When C_O-Cuᵢ in monoclinic hafnium oxide (P2₁/c) (charge 0, spin 1/2, on the O site with 4 Hf at a mean 2.20 Å, about C1 symmetry, nucleus: O with 3 Hf at 2.04 to 2.14 Å, 2.65 Å from the atom with the most spin) is calculated with HSE, the Fermi contact hyperfine coupling a_iso of ¹⁷O is -9.73 MHz, the uniaxial hyperfine constant b of the oxygen-17 nucleus (A∥ = a + 2b) is -5.19 MHz, the ¹⁷O quadrupolar coupling constant CQ is 0.90 MHz, the quadrupolar asymmetry parameter ηQ is 0.37, the integrated spin magnetization in the atom's Voronoi volume is 0.032 electrons and the l = 0 projected spin population in the atom's PAW sphere is 0.001 electrons.